With r2SCAN+rVV10, we obtain for an isolated slab with 5 metal-atom layers built from bulk P21/c ZrO2 in the (-111) orientation (NH-for-O exchange at a coverage of 4 per 44 Å² on each surface) (remark: not checked against measurements; sensitive to the arrangement of H) an IE shift vs. bare film (from bulk E_v, avg. of both faces) of -2.12 eV.